Calculated properties

- Y₂Pt₃ZnGa₄ (space group P4̄m2, no. 115): DFT-r2SCAN plasma frequency 5.05 eV, rms Fermi velocity 5.87 ×10⁵ m/s, resistivity times mean free path 12.1 ×10⁻¹⁶ Ω m², lowest plasma frequency 2.92 eV, highest plasma frequency 5.83 eV, resistivity times mean free path along best axis 9.20 ×10⁻¹⁶ Ω m²
- YPd₁₅Bi₄ (space group P4/mmm, no. 123): DFT-r2SCAN plasma frequency 3.10 eV, rms Fermi velocity 3.18 ×10⁵ m/s, resistivity times mean free path 19.0 ×10⁻¹⁶ Ω m², lowest plasma frequency 1.96 eV, highest plasma frequency 3.53 eV, resistivity times mean free path along best axis 14.9 ×10⁻¹⁶ Ω m²
- Ti₄Al (space group Imma, no. 74): DFT-r2SCAN plasma frequency 1.42 eV, rms Fermi velocity 1.46 ×10⁵ m/s, resistivity times mean free path 38.7 ×10⁻¹⁶ Ω m², lowest plasma frequency 0.73 eV, highest plasma frequency 1.90 eV, resistivity times mean free path along best axis 23.0 ×10⁻¹⁶ Ω m²
- Ag₃Au₂Zn₂ (space group Immm, no. 71): DFT-r2SCAN plasma frequency 7.68 eV, rms Fermi velocity 11.0 ×10⁵ m/s, resistivity times mean free path 9.89 ×10⁻¹⁶ Ω m², lowest plasma frequency 7.32 eV, highest plasma frequency 8.34 eV, resistivity times mean free path along best axis 9.07 ×10⁻¹⁶ Ω m²
- HgBi₂ (space group I4/mmm, no. 139): r2SCAN+rVV10 plasma frequency 8.15 eV, rms Fermi velocity 13.4 ×10⁵ m/s, resistivity times mean free path 10.3 ×10⁻¹⁶ Ω m², lowest plasma frequency 7.22 eV, highest plasma frequency 8.58 eV, resistivity times mean free path along best axis 9.58 ×10⁻¹⁶ Ω m²
- Ag₂Cr₂RhS₆ (space group C2/m, no. 12): DFT-r2SCAN plasma frequency 0.45 eV, rms Fermi velocity 1.12 ×10⁵ m/s, resistivity times mean free path 292 ×10⁻¹⁶ Ω m², lowest plasma frequency 0.40 eV, highest plasma frequency 0.52 eV, resistivity times mean free path along best axis 226 ×10⁻¹⁶ Ω m²
- FeCoIrGa (space group F4̄3m, no. 216): DFT-r2SCAN plasma frequency 5.28 eV, rms Fermi velocity 9.09 ×10⁵ m/s, resistivity times mean free path 16.8 ×10⁻¹⁶ Ω m², spin polarisation of current 100 %
- Ta₅AlGe₂ (space group I4/mcm, no. 140): DFT-r2SCAN plasma frequency 2.41 eV, rms Fermi velocity 4.63 ×10⁵ m/s, resistivity times mean free path 40.7 ×10⁻¹⁶ Ω m², lowest plasma frequency 2.32 eV, highest plasma frequency 2.56 eV, resistivity times mean free path along best axis 37.9 ×10⁻¹⁶ Ω m²
- BaAg8In4 (space group I4/mmm): DFT-r2SCAN plasma frequency 5.38 eV, rms Fermi velocity 8.23 ×10⁵ m/s, resistivity times mean free path 15.2 ×10⁻¹⁶ Ω m², lowest plasma frequency 4.60 eV, highest plasma frequency 6.66 eV, resistivity times mean free path along best axis 10.5 ×10⁻¹⁶ Ω m²
- CuSbTe (space group Pnma): r2SCAN+rVV10 plasma frequency 0.50 eV, rms Fermi velocity 3.05 ×10⁵ m/s, resistivity times mean free path 624 ×10⁻¹⁶ Ω m², lowest plasma frequency 0.37 eV, highest plasma frequency 0.63 eV, resistivity times mean free path along best axis 427 ×10⁻¹⁶ Ω m²
- V₁₂MoSn₃ (space group Pmmm, no. 47): DFT-r2SCAN plasma frequency 1.84 eV, rms Fermi velocity 1.34 ×10⁵ m/s, resistivity times mean free path 21.2 ×10⁻¹⁶ Ω m², lowest plasma frequency 1.73 eV, highest plasma frequency 1.94 eV, resistivity times mean free path along best axis 19.4 ×10⁻¹⁶ Ω m²
- AcZn2AlSi (space group Imm2): DFT-r2SCAN plasma frequency 3.42 eV, rms Fermi velocity 6.20 ×10⁵ m/s, resistivity times mean free path 27.6 ×10⁻¹⁶ Ω m², lowest plasma frequency 2.38 eV, highest plasma frequency 3.92 eV, resistivity times mean free path along best axis 21.6 ×10⁻¹⁶ Ω m²
- Ca2PdAs (space group P21/m): DFT-r2SCAN plasma frequency 2.18 eV, rms Fermi velocity 2.74 ×10⁵ m/s, resistivity times mean free path 30.6 ×10⁻¹⁶ Ω m², lowest plasma frequency 1.23 eV, highest plasma frequency 2.63 eV, resistivity times mean free path along best axis 23.1 ×10⁻¹⁶ Ω m²
- LaSnOTe₂ (space group P4/nmm, no. 129): r2SCAN+rVV10 plasma frequency 3.62 eV, rms Fermi velocity 8.63 ×10⁵ m/s, resistivity times mean free path 36.6 ×10⁻¹⁶ Ω m², lowest plasma frequency 0.22 eV, highest plasma frequency 4.43 eV, resistivity times mean free path along best axis 24.5 ×10⁻¹⁶ Ω m²
- Cu2NiGe (space group I4/mmm): DFT-r2SCAN plasma frequency 6.97 eV, rms Fermi velocity 7.96 ×10⁵ m/s, resistivity times mean free path 8.37 ×10⁻¹⁶ Ω m², lowest plasma frequency 5.59 eV, highest plasma frequency 7.57 eV, resistivity times mean free path along best axis 7.37 ×10⁻¹⁶ Ω m²
- Ca₃Rh₂Si₄ (space group C2/m, no. 12): DFT-r2SCAN plasma frequency 3.22 eV, rms Fermi velocity 4.40 ×10⁵ m/s, resistivity times mean free path 22.4 ×10⁻¹⁶ Ω m², lowest plasma frequency 1.82 eV, highest plasma frequency 4.20 eV, resistivity times mean free path along best axis 13.7 ×10⁻¹⁶ Ω m²
- CoV₂S₄ (space group C2/m, no. 12): DFT-r2SCAN plasma frequency 0.64 eV, rms Fermi velocity 2.22 ×10⁵ m/s, resistivity times mean free path 277 ×10⁻¹⁶ Ω m², lowest plasma frequency 0.37 eV, highest plasma frequency 0.97 eV, resistivity times mean free path along best axis 132 ×10⁻¹⁶ Ω m²
- ZrNbFe₄ (space group F4̄3m, no. 216): DFT-r2SCAN plasma frequency 3.60 eV, rms Fermi velocity 2.86 ×10⁵ m/s, resistivity times mean free path 11.5 ×10⁻¹⁶ Ω m², spin polarisation of current -1 %
- La₂Co₃NiP₄ (space group P4̄m2, no. 115): DFT-r2SCAN plasma frequency 3.63 eV, rms Fermi velocity 4.37 ×10⁵ m/s, resistivity times mean free path 17.0 ×10⁻¹⁶ Ω m², lowest plasma frequency 1.45 eV, highest plasma frequency 4.33 eV, resistivity times mean free path along best axis 12.0 ×10⁻¹⁶ Ω m²
- Y₂AgIn₂ (space group P4/mbm, no. 127): DFT-r2SCAN plasma frequency 3.40 eV, rms Fermi velocity 4.21 ×10⁵ m/s, resistivity times mean free path 19.4 ×10⁻¹⁶ Ω m², lowest plasma frequency 3.25 eV, highest plasma frequency 3.47 eV, resistivity times mean free path along best axis 19.0 ×10⁻¹⁶ Ω m²
- Pt₂Sb (space group Cmc2₁, no. 36): DFT-r2SCAN plasma frequency 4.79 eV, rms Fermi velocity 6.05 ×10⁵ m/s, resistivity times mean free path 14.1 ×10⁻¹⁶ Ω m², lowest plasma frequency 3.89 eV, highest plasma frequency 5.39 eV, resistivity times mean free path along best axis 10.8 ×10⁻¹⁶ Ω m²
- YPd₅Au₂ (space group I4/mmm, no. 139): DFT-r2SCAN plasma frequency 3.91 eV, rms Fermi velocity 5.20 ×10⁵ m/s, resistivity times mean free path 19.4 ×10⁻¹⁶ Ω m², lowest plasma frequency 3.80 eV, highest plasma frequency 3.96 eV, resistivity times mean free path along best axis 18.5 ×10⁻¹⁶ Ω m²
- Zr4PtCu (space group P4/mmm): DFT-r2SCAN plasma frequency 3.71 eV, rms Fermi velocity 4.17 ×10⁵ m/s, resistivity times mean free path 16.6 ×10⁻¹⁶ Ω m², lowest plasma frequency 2.89 eV, highest plasma frequency 4.05 eV, resistivity times mean free path along best axis 13.8 ×10⁻¹⁶ Ω m²
- LaPd₂Ge₂ (space group P4/nmm, no. 129): DFT-r2SCAN plasma frequency 4.55 eV, rms Fermi velocity 5.38 ×10⁵ m/s, resistivity times mean free path 13.5 ×10⁻¹⁶ Ω m², lowest plasma frequency 2.93 eV, highest plasma frequency 5.17 eV, resistivity times mean free path along best axis 10.6 ×10⁻¹⁶ Ω m²